First-principles data

According to r²SCAN, a marcasite-type OsTe<sub>2</sub>(100) slab (21.1 Å film) has a work function of 4.57 eV.
At the r²SCAN level, a cubic Ni<sub>6</sub>BSn<sub>2</sub>(111) slab (No. 225) (13.0 Å film) shows a work function of 4.79 eV.
At the PBEsol level, an orthorhombic Sc<sub>6</sub>Cu<sub>5</sub>Zn(010) slab (No. 65) (13.7 Å film) shows a work function of 3.59 eV.
At the BEEF-vdW level, a L10 VPt(110) slab (5.7 Å film) shows a work function of 4.92 eV.
According to r2SCAN+SOC, the (110) surface of CaMgAu2 (P4/mmm) (4.8 Å film) has a work function of 3.13 eV.
At the HSE06 level, Mn substituting for Pd (MnPd) (10-fold site) in a sheet of Pd<sub>5</sub>SnSe<sub>2</sub> (1 in 20) (remark: doubtful) shows a work function of 5.15 eV.
According to r²SCAN, a (100) film of BaInP (about 8 Å thick (on the ordered crystal's own axes), with Ca for the outermost Ba) has a work function of 3.83 eV.
According to r²SCAN, the (101) surface of Sr8Ca (I4/mmm) (10.6 Å film) has a work function of 2.47 eV.